First-principles data

low-density a-InGaZnO<sub>4</sub> (ρ = 4.75 g/cm³), O atom (bonded to 2 Ga and 1 Zn at 1.84 to 2.04 Å), defect-free quenched configuration #2; HSE06 on r²SCAN geometries (remark: such values missed their lab check; a learned potential made the glass); quadrupole coupling C_Q of ¹⁷O: 5.49 MHz